Simulation summary

Crystal, Case, Method, Remark, net Al loading per cycle at T = 400 °C [atoms/nm²], net Zr loading per cycle at T = 400 °C [atoms/nm²]
"thermal ALD of ZrAl3 on Al-terminated D023-ZrAl3(110) from ZrBr4, then Al(N(CH3)2)3, then H2", "doses: 10 Pa for 2 s then 100 Pa for 10 s then 100 Pa for 10 s, with 5 s purges", a mean-field microkinetic model on optB88-vdW//rev-vdW-DF2 (worse than guessing on published processes), "this model missed its lab check; saturation is unsure, as dense layers rebuild the surface; self-limited growth, with solid C favoured; the amount may depend on the film's assumed reach", 7.0, 2.3